First-principles data

alpha-gallium nitride, Ge(Ga) defect, charge state +1 by r²SCAN -> Ge self-force constant along the softest principal axis 26.7 eV/Å², Ge self-force constant in the principal direction of intermediate stiffness 27.9 eV/Å², on-site force constant of Ge along the stiffest direction 27.9 eV/Å²
4H-SiC [P63mc], Ge on C's site, 4H polytype, hexagonal (h) C site, charge +1, 1 unpaired electron by HSE06 (remark: rough, as its electronic state depends on the k-points; the force constants are rough; one k-point may split these falsely by several percent) -> Ge self-force constant along the softest principal axis 17.4 eV/Å², Ge self-force constant in the principal direction of intermediate stiffness 23.6 eV/Å², on-site force constant of Ge along the stiffest direction 26.6 eV/Å²
wurtzite AlN [P63mc], Ge on Al's site, charge -1 by PBEsol -> Ge self-force constant along the softest principal axis 11.2 eV/Å², Ge self-force constant in the principal direction of intermediate stiffness 11.2 eV/Å², on-site force constant of Ge along the stiffest direction 14.8 eV/Å²
diamond-cubic germanium by HSE06 -> diagonal element of the isotropic on-site force-constant matrix of Ge 12.1 eV/Å²